DFT results

[r2SCAN on r2SCAN+rVV10 geometries] substrate-free Hf₀.₅Zr₀.₅O₂ film 6 cation layers thick, cut parallel to the (-111) plane of the monoclinic P21/c crystal, Hf and Zr in alternate planes, with 2 H2O taken up on each face, doped with 1 Ti for Hf per 44 Å² cell, dopants in the second cation layer at the face with the higher vacuum level before doping (remark: the same calculation in r2SCAN+rVV10 missed its lab check): segregation energy from the film's middle (negative if favorable) = 0.001 eV per Ti
[PBEsol on r2SCAN+rVV10 geometries] a free-standing (010) film of 6 cation layers cut from polar orthorhombic (Pca21) ZrO2, polar axis c, 2×1 cell, bare, doped with 1 Ti for Zr per 54 Å² cell, dopants in the second cation layer (remark: the same calculation in r2SCAN+rVV10 missed its lab check): segregation energy from the film's middle (negative if favorable) = -0.344 eV per Ti